Formula; Symmetry; Case; Theory; Result; experiment
ScIrGa2; Cmcm; at 1.5 GPa; PBEsol; lowest zone-center optical phonon frequency (negative if imaginary) 63.61 1/cm; -
CsNaMoCl₆; P312; -1.2% biaxial strain in the (0001) plane; r2SCAN; lowest zone-center optical phonon frequency (negative if imaginary) 19.35 1/cm; -
Al₂Sn₂Se₃S; Fmm2; -3% uniaxial strain along [010]; r2SCAN; lowest zone-center optical phonon frequency (negative if imaginary) 48.90 1/cm; -
RhPt₂Zn; Cmmm; -4.5% biaxial strain in the (001) plane, other dimensions held; LDA; lowest zone-center optical phonon frequency (negative if imaginary) 75.99 1/cm; -
RhPt5; C2/m; +3.6% uniaxial strain along [100], other dimensions held; r2SCAN; lowest zone-center optical phonon frequency (negative if imaginary) 75.42 1/cm; -
ZrSi2-type hafnium digermanide; -; +2% uniaxial strain along [001], other dimensions held; r2SCAN; lowest zone-center optical phonon frequency (negative if imaginary) 63.64 1/cm; -
Sc₂BiO₂; I4/mmm; -; PBEsol; lowest zone-center optical phonon frequency (negative if imaginary) 60.40 1/cm; -
InAlSSe; Pm; -; r2SCAN+D3(BJ); lowest zone-center optical phonon frequency (negative if imaginary) 50.41 1/cm; -
MgWS₄; P2/c; -4.5% biaxial strain in the (100) plane, other dimensions held; r2SCAN; lowest zone-center optical phonon frequency (negative if imaginary) 43.65 1/cm; -
cobalt hexafluorozirconate; R3̄; at 3 GPa; PBEsol; lowest zone-center optical phonon frequency (negative if imaginary) 117.9 1/cm; -
MgCu2SiS4; I-42m; +0.75% biaxial strain in the (001) plane; r2SCAN+D3(BJ); "lowest zone-center optical phonon frequency (negative if imaginary) 87.97 1/cm; average ε_∞ 6.076; long-wavelength refractive index n_∞ averaged over polarisation directions 2.465; refractive index difference n_e − n_o 0.069"; -
cubic calcium metasilicate perovskite; -; +1% uniaxial strain along [001]; LDA; "lowest zone-center optical phonon frequency (negative if imaginary) 217.0 1/cm; average ε_∞ 3.823; long-wavelength refractive index n_∞ averaged over polarisation directions 1.955; refractive index difference n_e − n_o 0.005"; unstrained CaSiO3 (wollastonite, P-1): refractive index = 1.635 (single crystal, at 589 nm, mean index of biaxial crystal), size of the birefringence = 0.014 (single crystal, at 589 nm)